Simulation summary

Mo2AlC in R3m, Ta substituting for Mo (site 2 of 2), 1 in 14 / PBEsol / average DOS within approximately ±0.4 eV of the Fermi level: 0.568 states/eV per atom
MgTi5Ni6 in C2/m, Nb substituting for Ti (site 2 of 3), 1 in 10 / HSE06 / substitutional energy: 0.70 eV